free-standing (111) slab of cubic (Fm-3m) ZrO2 with 5 cation layers, each face with 2 O exchanged for NH per 45 Å² / r2SCAN+rVV10 (remark: not checked against measurements; the film left that phase as it relaxed, and what it became depends on the search) / area-normalized excess energy ΔE/2A (average of both faces, relative to the crystal and free NH3 and H2O at 0 K): 1.879 J m-2 / total energy referenced to the monoclinic (P21/c) bulk crystal and isolated NH3 and H2O at T = 0 K: 662.3 meV per cation
freestanding Hf0.5Zr0.5O2 membrane with (010) faces and 2 cation layers, derived from the polar oIII polymorph (Pca2_1), c polar axis, Hf and Zr ordered in alternate planes, in-plane lattice free to relax, areas as cut, uncovered surfaces / r2SCAN+rVV10 (remark: not checked against measurements; the film left that phase as it relaxed, and what it became depends on the search) / slab energy in excess of the bulk crystal divided by the total area of both surfaces: 1.019 J m-2 / relative energy ΔE referenced to monoclinic P21/c bulk: 883.2 meV per cation
a free-standing (011) film of 5 cation layers cut from polar orthorhombic (Pmn21) HfO2, indexed on a 3.4 × 5.1 × 3.8 Å cell, at -3% biaxial strain, bare, faces named by its polarization as cut / one-shot HSE06 on r2SCAN+rVV10 orbitals and geometries (remark: not checked against measurements; the film left that phase as it relaxed, and what it became depends on the search) / slab excess energy over the equally strained bulk, divided by the combined area of both faces: 0.606 J m-2 / relative energy (unstrained monoclinic P21/c bulk taken as zero): 377.8 meV per cation